Computed values

YGaV$_2$O$_8$ (I$\bar{4}$)
functional: r2SCAN+D3(BJ)-ATM
directional harmonic mean hole mass ⟨1/m$_h$*⟩⁻¹: 1.809 mₑ

CsRbKSb (F$\bar{4}$3m)
functional: DFT (PBEsol)
remark: doubtful
low-frequency dielectric constant: 18.7

ZnRu2B2 (P4/mbm)
functional: MACE-MPA-0 (machine-learned potential)
remark: doubtful: the cell is unstable against strain in DFT
bulk modulus B: 301 GPa

Ba$_2$SrMnReO$_8$ (R3m)
functional: optB88-vdW
magnetic moment per atom: 0.31 μB per atom

Cu$_7$Ga (Fm$\bar{3}$m)
functional: GFN1-xTB (tight binding)
Hill shear modulus: 19.43 GPa
E$_{Hill}$: 53.27 GPa
c$_{11}$: 86.72 GPa
c$_{12}$: 59.60 GPa
c$_{44}$: 24.74 GPa
ν (Hill average): 0.371

NbMoRuC (P$\bar{6}$m2)
functional: PET-OMAD-S (machine-learned potential)
Hill shear modulus: 105.5 GPa
E$_{Hill}$: 279.2 GPa
c$_{11}$: 424.6 GPa
c$_{12}$: 155.6 GPa
c$_{13}$: 184.1 GPa
c$_{33}$: 476.9 GPa

Hf$_3$BN$_2$ (Immm), (001) biaxial strain, ε = -1.5%
functional: DFT (PBEsol)
remark: without LO-TO splitting
highest Γ-point phonon frequency: 694 cm⁻¹

Ag$_2$LiInBr$_2$Cl$_4$ (P1)
functional: vdW-DF-C09
electron band mass: 0.41 mₑ

Ag2RaSiS4 (I-42m)
functional: DFT (r2SCAN)
remark: without LO-TO splitting
highest Γ-point phonon frequency: 506 cm⁻¹

InAlWO₆ (P-31c, trigonal)
functional: MACE-MPA-0 (machine-learned potential)
V/N: 11.4 Å³/atom

BaHfN$_2$ (P4/nmm)
functional: DFT (PBEsol)
V/N: 17.5 Å³/atom

HfTiGe$_2$O$_8$ (Cmmm)
functional: PET-MAD-S 1.6 (machine-learned potential)
lattice thermal conductivity at room temperature, averaged over x, y and z: 14.33 W/(m K)
Tr(κ$_L$)/3 at room temperature with zero isotopic mass variance: 14.49 W/(m K)

CsPbInCl6 (P312)
functional: hybrid DFT (HSE06)
remark: doubtful: two programs disagree under PBEsol
cell length c: 7.541 Å

BeS (P4$_2$/mnm)
functional: SCAN
V/N: 15.1 Å³/atom

La$_2$AlInO$_6$ (R$\bar{3}$)
functional: DFT (r2SCAN)
V/N: 12.5 Å³/atom

BeSe (P4$_2$/mnm), under uniaxial strain of -1% in the [001] direction
functional: DFT (r2SCAN)
V/N: 18.0 Å³/atom

Zn2SnGeN4 (I-4)
functional: hybrid DFT (HSE06)
c$_{13}$: 137.7 GPa
c$_{33}$: 240.8 GPa
c$_{44}$: 126.7 GPa
ν (Hill average): 0.281
polycrystalline longitudinal sound velocity: 6.683 km/s
polycrystalline transverse sound velocity: 3.688 km/s

LiCu$_2$VSe$_4$ (P$\bar{4}$2m)
functional: DFT (PBEsol)
remark: doubtful
low-frequency dielectric constant: 7.4

CsLiMgO2 (C2/m)
functional: r2SCAN+D4
V/N: 15.2 Å³/atom

PdSe$_2$F (C222$_1$)
functional: DFT (r2SCAN)
mean density of states in a window of roughly ±0.2 eV centred on E$_F$: 0.484 states/eV per atom

LiZn$_2$ScO$_4$ (I$\bar{4}$2m)
functional: MACE-MPA-0 (machine-learned potential)
c$_{44}$: 54.37 GPa
ν (Hill average): 0.328

HfZrMoN$_2$ (R3m)
functional: MS0
mean density of states in a window of roughly ±0.2 eV centred on E$_F$: 0.427 states/eV per atom

LiAg$_2$NbSe$_3$S (Cm)
functional: hybrid DFT (HSE06)
mean separation ⟨d⟩ between selenium and its 4 closest neighbors: 2.588 Å
mean separation ⟨d⟩ between sulfur and its 4 closest neighbors: 2.466 Å

C15 NbCo2 (Fd-3m), +3% biaxial strain in the (001) plane, other dimensions held
functional: LDA (VWN)
mean density of states in a window of roughly ±0.2 eV centred on E$_F$: 1.725 states/eV per atom